Simulation summary

Formula	Space group	Case	Functional	Remark	Result
AgSeF5	Cc	electrons	r²SCAN + SOC	-	thermoelectric power at 300 K and a carrier density of 1e+18 cm⁻³ -601 μV K⁻¹; thermoelectric power at 300 K and a carrier density of 1e+19 cm⁻³ -404 μV K⁻¹; thermoelectric power at 300 K and a carrier density of 1e+20 cm⁻³ -213 μV K⁻¹; thermoelectric power at 300 K and a carrier density of 1e+21 cm⁻³ -68 μV K⁻¹
As1 Te1 Ti1	Immm, orthorhombic	holes	HSE06 + SOC	-	thermoelectric power at 300 K and a carrier density of 1e+18 cm⁻³ 12 μV K⁻¹; thermoelectric power at 300 K and a carrier density of 1e+19 cm⁻³ 12 μV K⁻¹; thermoelectric power at 300 K and a carrier density of 1e+20 cm⁻³ 15 μV K⁻¹; thermoelectric power at 300 K and a carrier density of 1e+21 cm⁻³ 20 μV K⁻¹
KPt2S3	R-3m	holes	r²SCAN + SOC	The undoped crystal's own electrons and holes change the coefficient by 10 μV/K or more up to 10¹⁸ per cm³ at 900 K, and the second set's often at heavier doping and lower temperature too. Those values hang on the gap, and on giving electrons and holes the same relaxation time. r2SCAN usually makes a gap too narrow. HSE06 gives these bands a gap of 2.03 eV	thermoelectric power at 300 K and a carrier density of 1e+18 cm⁻³ 687 μV K⁻¹; thermoelectric power at 300 K and a carrier density of 1e+19 cm⁻³ 489 μV K⁻¹; thermoelectric power at 300 K and a carrier density of 1e+20 cm⁻³ 291 μV K⁻¹; thermoelectric power at 300 K and a carrier density of 1e+21 cm⁻³ 95 μV K⁻¹
In2 Se1 Te1	P-6m2, hexagonal	electrons	HSE06 + SOC	-	thermoelectric power at 300 K and a carrier density of 1e+18 cm⁻³ -218 μV K⁻¹; thermoelectric power at 300 K and a carrier density of 1e+19 cm⁻³ -76 μV K⁻¹; thermoelectric power at 300 K and a carrier density of 1e+20 cm⁻³ -22 μV K⁻¹
L12 ZrPt3	Pm-3m	electrons	r²SCAN + SOC	The undoped crystal's own electrons and holes change the coefficient by 10 μV/K or more up to 10²¹ per cm³ at 300 K, up to 10²¹ at 600 K and up to 10²¹ at 900 K, and the second set's often at heavier doping and lower temperature too. Those values hang on the overlap, and on giving electrons and holes the same relaxation time. HSE06 gives these bands no gap	thermoelectric power at 300 K and a carrier density of 1e+18 cm⁻³ -13 μV K⁻¹; thermoelectric power at 300 K and a carrier density of 1e+19 cm⁻³ -13 μV K⁻¹; thermoelectric power at 300 K and a carrier density of 1e+20 cm⁻³ -17 μV K⁻¹; thermoelectric power at 300 K and a carrier density of 1e+21 cm⁻³ -19 μV K⁻¹
Br4 K2 Zn1	P21, monoclinic	holes	HSE06 + SOC	-	thermoelectric power at 300 K and a carrier density of 1e+18 cm⁻³ 579 μV K⁻¹; thermoelectric power at 300 K and a carrier density of 1e+19 cm⁻³ 382 μV K⁻¹; thermoelectric power at 300 K and a carrier density of 1e+20 cm⁻³ 197 μV K⁻¹; thermoelectric power at 300 K and a carrier density of 1e+21 cm⁻³ 69 μV K⁻¹
As1 Ca3 Cl3	Pm-3m, cubic	electrons	r²SCAN + SOC	-	thermoelectric power at 300 K and a carrier density of 1e+18 cm⁻³ -532 μV K⁻¹; thermoelectric power at 300 K and a carrier density of 1e+19 cm⁻³ -335 μV K⁻¹; thermoelectric power at 300 K and a carrier density of 1e+20 cm⁻³ -154 μV K⁻¹; thermoelectric power at 300 K and a carrier density of 1e+21 cm⁻³ -46 μV K⁻¹
C10H16Ag2I4N4	P-1, triclinic	holes	r²SCAN + SOC	-	thermoelectric power at 300 K and a carrier density of 1e+18 cm⁻³ 623 μV K⁻¹; thermoelectric power at 300 K and a carrier density of 1e+19 cm⁻³ 425 μV K⁻¹; thermoelectric power at 300 K and a carrier density of 1e+20 cm⁻³ 229 μV K⁻¹; thermoelectric power at 300 K and a carrier density of 1e+21 cm⁻³ 51 μV K⁻¹